amorphous ternary oxide containing gallium and zinc in a mole ratio of 1 to 2, O atom (neighbours Ga at 1.89 Å (which has 4 O), Zn at 1.99 Å (4 O), Zn at 2.00 Å (4 O), Zn at 2.11 Å (4 O)), defect-free, quenched sample 6, 1 eV broadening, energy scale calibrated to ZnO's measured peak
functional: r²SCAN with half a core hole
remark: such values missed their lab check; a learned potential made the glass
oxygen K-edge photoabsorption onset (defined by σ reaching 0.25 Mb): 532.40 eV
E_centroid (O K-edge XAS, 528–548 eV): 538.90 eV
O K-edge XANES peak energy (peak 1 of 2): 537.6 eV
E_peak (O K-edge XAS, 2nd of 2 peaks): 545.5 eV

amorphous In-Ga-Zn oxide (In:Ga:Zn = 2:1:3), O atom (neighbours Zn at 2.08 Å (which has 4 O), In at 2.11 Å (4 O), In at 2.11 Å (5 O), In at 2.35 Å (6 O); 1.98 Å from the defect) at an O vacancy (charge +2; the missing O was bonded to 2 In and 2 Zn; nearest metals Zn at 2.1 Å, In at 2.3 Å, In at 2.3 Å, Zn at 2.4 Å and Zn at 3.5 Å), 1 eV broadening, energy scale calibrated to ZnO's measured peak
functional: LAK with a full core hole on r²SCAN geometries
remark: such values missed their lab check; a learned potential made the glass
oxygen K-edge photoabsorption onset (defined by σ reaching 0.25 Mb): 531.28 eV
E_centroid (O K-edge XAS, 528–548 eV): 538.34 eV
O K-edge XANES peak energy (peak 1 of 4): 533.0 eV
E_peak (O K-edge XAS, 2nd of 4 peaks): 535.3 eV
energy position of peak 3 of 4 in the O K-edge absorption spectrum: 539.3 eV
location of the 4th of 4 maxima in the O K-edge absorption cross-section: 543.0 eV

amorphous Ga-Zn oxide (Ga:Zn = 1:5), O atom (neighbours Zn at 1.90 Å (which has 4 O), Zn at 1.94 Å (4 O), Zn at 1.95 Å (4 O), Zn at 1.99 Å (4 O)), defect-free, quenched sample 7, 1 eV broadening, energy scale calibrated to ZnO's measured peak
functional: LAK with a full core hole on r²SCAN geometries
remark: such values missed their lab check; a learned potential made the glass
oxygen K-edge photoabsorption onset (defined by σ reaching 0.25 Mb): 532.05 eV
E_centroid (O K-edge XAS, 528–548 eV): 539.06 eV
O K-edge XANES peak energy (peak 1 of 3): 534.3 eV
E_peak (O K-edge XAS, 2nd of 3 peaks): 537.8 eV
energy position of peak 3 of 3 in the O K-edge absorption spectrum: 547.4 eV

amorphous ternary oxide containing indium and zinc in a mole ratio of 1 to 2, mean spectrum of 8 random O atoms, defect-free, quenched sample 3, 1 eV broadening, energy scale calibrated to ZnO's measured peak
functional: LAK with a full core hole on r²SCAN geometries
remark: such values missed their lab check; a learned potential made the glass
oxygen K-edge photoabsorption onset (defined by σ reaching 0.25 Mb): 531.73 eV
E_centroid (O K-edge XAS, 528–548 eV): 538.55 eV
oxygen K-shell absorption peak energy Ep (only peak): 534.2 eV

amorphous InGaZnO4 of low density (5.24 g/cm³), O atom (neighbours Ga at 1.83 Å (which has 4 O), In at 2.15 Å (5 O), In at 2.18 Å (5 O)), defect-free, quenched sample 5, 1 eV broadening, energy scale calibrated to ZnO's measured peak
functional: r²SCAN with half a core hole
remark: such values missed their lab check; a learned potential made the glass
oxygen K-edge photoabsorption onset (defined by σ reaching 0.25 Mb): 531.69 eV
E_centroid (O K-edge XAS, 528–548 eV): 538.49 eV
O K-edge XANES peak energy (peak 1 of 3): 533.4 eV
E_peak (O K-edge XAS, 2nd of 3 peaks): 535.5 eV
energy position of peak 3 of 3 in the O K-edge absorption spectrum: 541.0 eV

amorphous ternary oxide containing indium and gallium in a mole ratio of 2 to 1, O atom (of a hydroxyl; neighbours In at 2.13 Å (which has 6 O), In at 2.16 Å (6 O); H at 0.985 Å; 0.98 Å from the defect) at interstitial H (charge +1; as a hydroxyl; nearest metals In at 2.5 Å, In at 2.6 Å, In at 2.7 Å, In at 2.7 Å and Ga at 3.2 Å), 1 eV broadening, energy scale calibrated to ZnO's measured peak
functional: LAK with a full core hole on r²SCAN geometries
remark: such values missed their lab check; a learned potential made the glass
oxygen K-edge photoabsorption onset (defined by σ reaching 0.25 Mb): 533.16 eV
E_centroid (O K-edge XAS, 528–548 eV): 539.33 eV
oxygen K-shell absorption peak energy Ep (only peak): 537.2 eV

amorphous In-Ga-Zn oxide (In:Ga:Zn = 2:3:1), O atom (of those within 4 Å) whose 1s level changes most at an O vacancy (charge 0)
functional: LAK with a full core hole on r²SCAN geometries
remark: such values missed their lab check; a learned potential made the glass; some sites may ionize in a larger cell; some sites include a lasting rearrangement of the glass
onset energy E_onset of the O K absorption edge at 0.25 Mb (average of 32 site values, 1 eV broadening, calibrated against the measured ZnO peak): 531.78 eV
O K-edge XANES onset energy (minimum across 32 sites, 0.25 Mb cross-section criterion, 1 eV broadening, energy scale aligned with the measured ZnO peak): 530.56 eV
O K-edge onset (σ = 0.25 Mb, 1 eV broadening, calibrated to expt. ZnO peak, max. of 32 sites): 533.30 eV
1σ spread in the O K-edge onset energy across 32 sites: 0.63 eV
mean E_onset at the O K edge (6 sites bonded to 2 In + 1 Ga, threshold 0.25 Mb, broadening 1 eV, calibrated to expt. ZnO peak): 531.49 eV
O K-edge XAS onset energy averaged over the 3 sites coordinated by 2 In, 1 Ga and 1 Zn (at a cross section of 0.25 Mb, broadened by 1 eV, aligned to the experimental ZnO peak): 532.18 eV

amorphous ternary oxide containing indium and gallium in a mole ratio of 1 to 2, O atom (neighbours Ga at 1.84 Å (which has 4 O), Ga at 1.86 Å (4 O), Ga at 2.00 Å (5 O)), defect-free, quenched sample 5, 1 eV broadening, energy scale calibrated to ZnO's measured peak
functional: r²SCAN with half a core hole
remark: such values missed their lab check; a learned potential made the glass
oxygen K-edge photoabsorption onset (defined by σ reaching 0.25 Mb): 532.33 eV
E_centroid (O K-edge XAS, 528–548 eV): 539.62 eV
O K-edge XANES peak energy (peak 1 of 4): 534.2 eV
E_peak (O K-edge XAS, 2nd of 4 peaks): 536.3 eV
energy position of peak 3 of 4 in the O K-edge absorption spectrum: 540.6 eV
location of the 4th of 4 maxima in the O K-edge absorption cross-section: 546.4 eV

amorphous In-Zn oxide (In:Zn = 5:1), O atom (neighbours Zn at 1.97 Å (which has 4 O), In at 2.10 Å (5 O), Zn at 2.10 Å (4 O), In at 2.33 Å (6 O); 1.61 Å from the defect) at an O vacancy (charge +2; the missing O was bonded to 1 In and 2 Zn; nearest metals Zn at 2.0 Å, Zn at 2.1 Å, In at 2.3 Å, Zn at 3.2 Å and In at 3.6 Å), 1 eV broadening, energy scale calibrated to ZnO's measured peak
functional: r²SCAN with a full core hole
remark: such values missed their lab check; a learned potential made the glass
oxygen K-edge photoabsorption onset (defined by σ reaching 0.25 Mb): 531.38 eV
E_centroid (O K-edge XAS, 528–548 eV): 538.36 eV
O K-edge XANES peak energy (peak 1 of 2): 533.2 eV
E_peak (O K-edge XAS, 2nd of 2 peaks): 541.0 eV

amorphous form of In₂O₃, O atom (neighbours In at 2.01 Å (which has 6 O), In at 2.10 Å (5 O), In at 2.14 Å (6 O)), defect-free, quenched sample 5, 1 eV broadening, energy scale calibrated to ZnO's measured peak
functional: LAK with a full core hole on r²SCAN geometries
remark: such values missed their lab check; a learned potential made the glass
oxygen K-edge photoabsorption onset (defined by σ reaching 0.25 Mb): 531.43 eV
E_centroid (O K-edge XAS, 528–548 eV): 538.15 eV
O K-edge XANES peak energy (peak 1 of 2): 533.7 eV
E_peak (O K-edge XAS, 2nd of 2 peaks): 536.0 eV

amorphous ternary oxide containing indium and zinc in a mole ratio of 2 to 1, O atom (neighbours Zn at 1.93 Å (which has 4 O), Zn at 2.03 Å (4 O), Zn at 2.05 Å (4 O), In at 2.22 Å (6 O)), defect-free, quenched sample 1, 1 eV broadening, energy scale calibrated to ZnO's measured peak
functional: LAK with a full core hole on r²SCAN geometries
remark: such values missed their lab check; a learned potential made the glass
oxygen K-edge photoabsorption onset (defined by σ reaching 0.25 Mb): 531.94 eV
E_centroid (O K-edge XAS, 528–548 eV): 538.35 eV
O K-edge XANES peak energy (peak 1 of 3): 534.1 eV
E_peak (O K-edge XAS, 2nd of 3 peaks): 540.8 eV
energy position of peak 3 of 3 in the O K-edge absorption spectrum: 546.1 eV

amorphous Ga2O3, O atom (neighbours Ga at 1.83 Å (which has 4 O), Ga at 1.89 Å (5 O), Ga at 2.01 Å (6 O)), defect-free, quenched sample 6, 1 eV broadening, energy scale calibrated to ZnO's measured peak
functional: LAK with a full core hole on r²SCAN geometries
remark: such values missed their lab check; a learned potential made the glass
oxygen K-edge photoabsorption onset (defined by σ reaching 0.25 Mb): 532.78 eV
E_centroid (O K-edge XAS, 528–548 eV): 538.83 eV
O K-edge XANES peak energy (peak 1 of 2): 536.0 eV
E_peak (O K-edge XAS, 2nd of 2 peaks): 539.5 eV

amorphous ternary oxide containing gallium and zinc in a mole ratio of 2 to 1, O atom (neighbours Ga at 1.83 Å (which has 4 O), Ga at 1.87 Å (4 O), Zn at 2.00 Å (4 O)), defect-free, quenched sample 5, 1 eV broadening, energy scale calibrated to ZnO's measured peak
functional: r²SCAN with a full core hole
remark: such values missed their lab check; a learned potential made the glass
oxygen K-edge photoabsorption onset (defined by σ reaching 0.25 Mb): 532.63 eV
E_centroid (O K-edge XAS, 528–548 eV): 538.49 eV
O K-edge XANES peak energy (peak 1 of 4): 536.0 eV
E_peak (O K-edge XAS, 2nd of 4 peaks): 537.8 eV
energy position of peak 3 of 4 in the O K-edge absorption spectrum: 541.0 eV
location of the 4th of 4 maxima in the O K-edge absorption cross-section: 546.3 eV

amorphous In-Ga-Zn oxide (In:Ga:Zn = 3:2:1), O atom (neighbours Ga at 1.82 Å (which has 5 O), Zn at 1.91 Å (4 O), Zn at 1.93 Å (5 O)), defect-free, quenched sample 4, 1 eV broadening, energy scale calibrated to ZnO's measured peak
functional: r²SCAN with a full core hole
remark: such values missed their lab check; a learned potential made the glass
oxygen K-edge photoabsorption onset (defined by σ reaching 0.25 Mb): 532.52 eV
E_centroid (O K-edge XAS, 528–548 eV): 538.75 eV
O K-edge XANES peak energy (peak 1 of 3): 534.9 eV
E_peak (O K-edge XAS, 2nd of 3 peaks): 540.4 eV
energy position of peak 3 of 3 in the O K-edge absorption spectrum: 544.4 eV

amorphous In-Ga-Zn-O (In:Ga:Zn = 1:1:2), random O atom, defect-free
functional: LAK with a full core hole on r²SCAN geometries
remark: such values missed their lab check; a learned potential made the glass
onset energy E_onset of the O K absorption edge at 0.25 Mb (average of 64 site values, 1 eV broadening, calibrated against the measured ZnO peak): 532.00 eV
O K-edge XANES onset energy (minimum across 64 sites, 0.25 Mb cross-section criterion, 1 eV broadening, energy scale aligned with the measured ZnO peak): 530.72 eV
O K-edge onset (σ = 0.25 Mb, 1 eV broadening, calibrated to expt. ZnO peak, max. of 64 sites): 532.99 eV
1σ spread in the O K-edge onset energy across 64 sites: 0.49 eV
mean E_onset at the O K edge (5 sites bonded to 2 Ga + 1 Zn, threshold 0.25 Mb, broadening 1 eV, calibrated to expt. ZnO peak): 532.57 eV

amorphous In-Ga-Zn oxide (In:Ga:Zn = 5:1:6), O atom (neighbours Zn at 1.96 Å (which has 4 O), Zn at 2.00 Å (4 O), In at 2.14 Å (5 O), In at 2.35 Å (6 O)), defect-free, quenched sample 5, 1 eV broadening, energy scale calibrated to ZnO's measured peak
functional: r²SCAN with a full core hole
remark: such values missed their lab check; a learned potential made the glass
oxygen K-edge photoabsorption onset (defined by σ reaching 0.25 Mb): 531.82 eV
E_centroid (O K-edge XAS, 528–548 eV): 538.14 eV
O K-edge XANES peak energy (peak 1 of 2): 534.7 eV
E_peak (O K-edge XAS, 2nd of 2 peaks): 537.5 eV

amorphous In-Ga-Zn oxide (In:Ga:Zn = 1:3:6), O atom (neighbours Zn at 1.86 Å (which has 4 O), Zn at 1.87 Å (4 O), Zn at 1.93 Å (4 O)), defect-free, quenched sample 8, 1 eV broadening, energy scale calibrated to ZnO's measured peak
functional: r²SCAN with half a core hole
remark: such values missed their lab check; a learned potential made the glass
oxygen K-edge photoabsorption onset (defined by σ reaching 0.25 Mb): 531.73 eV
E_centroid (O K-edge XAS, 528–548 eV): 538.91 eV
O K-edge XANES peak energy (peak 1 of 2): 534.9 eV
E_peak (O K-edge XAS, 2nd of 2 peaks): 542.7 eV

amorphous ternary oxide containing indium and gallium in a mole ratio of 1 to 5, O atom (neighbours Ga at 1.86 Å (which has 4 O), Ga at 1.90 Å (5 O), Ga at 1.90 Å (5 O)), defect-free, quenched sample 6, 1 eV broadening, energy scale calibrated to ZnO's measured peak
functional: r²SCAN with a full core hole
remark: such values missed their lab check; a learned potential made the glass
oxygen K-edge photoabsorption onset (defined by σ reaching 0.25 Mb): 533.17 eV
E_centroid (O K-edge XAS, 528–548 eV): 538.90 eV
O K-edge XANES peak energy (peak 1 of 2): 534.9 eV
E_peak (O K-edge XAS, 2nd of 2 peaks): 537.0 eV

amorphous In-Ga oxide (In:Ga = 3:1), O atom (neighbours In at 2.08 Å (which has 5 O), In at 2.12 Å (5 O), In at 2.12 Å (5 O); 2.68 Å from the defect) at an O vacancy (charge +2; the missing O was bonded to 3 In; nearest metals In at 2.4 Å, In at 2.6 Å, In at 2.8 Å, In at 2.8 Å and Ga at 2.9 Å), 1 eV broadening, energy scale calibrated to ZnO's measured peak
functional: r²SCAN with a full core hole
remark: such values missed their lab check; a learned potential made the glass
oxygen K-edge photoabsorption onset (defined by σ reaching 0.25 Mb): 531.14 eV
E_centroid (O K-edge XAS, 528–548 eV): 537.99 eV
O K-edge XANES peak energy (peak 1 of 4): 533.4 eV
E_peak (O K-edge XAS, 2nd of 4 peaks): 537.3 eV
energy position of peak 3 of 4 in the O K-edge absorption spectrum: 539.6 eV
location of the 4th of 4 maxima in the O K-edge absorption cross-section: 544.1 eV

amorphous In-Ga-Zn oxide (In:Ga:Zn = 2:1:1), O atom (neighbours Ga at 1.81 Å (which has 4 O), In at 2.08 Å (6 O)), defect-free, quenched sample 8, 1 eV broadening, energy scale calibrated to ZnO's measured peak
functional: r²SCAN with a full core hole
remark: such values missed their lab check; a learned potential made the glass
oxygen K-edge photoabsorption onset (defined by σ reaching 0.25 Mb): 531.37 eV
E_centroid (O K-edge XAS, 528–548 eV): 538.41 eV
O K-edge XANES peak energy (peak 1 of 3): 533.0 eV
E_peak (O K-edge XAS, 2nd of 3 peaks): 537.4 eV
energy position of peak 3 of 3 in the O K-edge absorption spectrum: 546.2 eV

amorphous ternary oxide containing gallium and zinc in a mole ratio of 5 to 1, mean spectrum of 8 random O atoms, defect-free, quenched sample 5, 1 eV broadening, energy scale calibrated to ZnO's measured peak
functional: LAK with a full core hole on r²SCAN geometries
remark: such values missed their lab check; a learned potential made the glass
oxygen K-edge photoabsorption onset (defined by σ reaching 0.25 Mb): 532.71 eV
E_centroid (O K-edge XAS, 528–548 eV): 538.81 eV
oxygen K-shell absorption peak energy Ep (only peak): 534.7 eV

amorphous In-Ga-Zn oxide (In:Ga:Zn = 4:1:1), random O atom, defect-free
functional: r²SCAN with half a core hole
remark: such values missed their lab check; a learned potential made the glass
mean E_onset at the O K edge (3 sites bonded to 2 In + 2 Zn, threshold 0.25 Mb, broadening 1 eV, calibrated to expt. ZnO peak): 531.96 eV
arithmetic mean of the oxygen K-edge onsets of the 6 sites whose bonding environment is 3 In (defined at 0.25 Mb, 1 eV spectral broadening, energy axis calibrated with the measured ZnO peak): 531.04 eV
mean E_onset at the O K edge (4 sites bonded to 3 In + 1 Ga, threshold 0.25 Mb, broadening 1 eV, calibrated to expt. ZnO peak): 531.95 eV
mean E_onset at the O K edge (12 sites bonded to 3 In + 1 Zn, threshold 0.25 Mb, broadening 1 eV, calibrated to expt. ZnO peak): 531.55 eV
arithmetic mean of the oxygen K-edge onsets of the 8 sites whose bonding environment is 4 In (defined at 0.25 Mb, 1 eV spectral broadening, energy axis calibrated with the measured ZnO peak): 531.32 eV
O K-edge XAS onset energy averaged over the 3 sites coordinated by 1 In, 1 Ga and 1 Zn (at a cross section of 0.25 Mb, broadened by 1 eV, aligned to the experimental ZnO peak): 532.17 eV

amorphous ternary oxide containing indium and zinc in a mole ratio of 1 to 5, O atom (neighbours Zn at 1.94 Å (which has 3 O), Zn at 1.98 Å (4 O), Zn at 2.05 Å (4 O), Zn at 2.25 Å (3 O); 2.91 Å from the defect) at an O vacancy (charge 0; the missing O was bonded to 1 In and 3 Zn; nearest metals Zn at 1.5 Å, Zn at 2.0 Å, Zn at 2.4 Å, In at 2.5 Å and Zn at 3.1 Å), 1 eV broadening, energy scale calibrated to ZnO's measured peak
functional: r²SCAN with half a core hole
remark: such values missed their lab check; a learned potential made the glass
oxygen K-edge photoabsorption onset (defined by σ reaching 0.25 Mb): 531.09 eV
E_centroid (O K-edge XAS, 528–548 eV): 538.32 eV
O K-edge XANES peak energy (peak 1 of 2): 534.3 eV
E_peak (O K-edge XAS, 2nd of 2 peaks): 537.8 eV

amorphous ternary oxide containing indium and zinc in a mole ratio of 1 to 1, O atom (neighbours Zn at 1.92 Å (which has 4 O), Zn at 2.01 Å (4 O), In at 2.22 Å (5 O), In at 2.27 Å (6 O)), defect-free, quenched sample 7, 1 eV broadening, energy scale calibrated to ZnO's measured peak
functional: r²SCAN with a full core hole
remark: such values missed their lab check; a learned potential made the glass
oxygen K-edge photoabsorption onset (defined by σ reaching 0.25 Mb): 531.55 eV
E_centroid (O K-edge XAS, 528–548 eV): 538.32 eV
O K-edge XANES peak energy (peak 1 of 3): 534.2 eV
E_peak (O K-edge XAS, 2nd of 3 peaks): 536.8 eV
energy position of peak 3 of 3 in the O K-edge absorption spectrum: 541.0 eV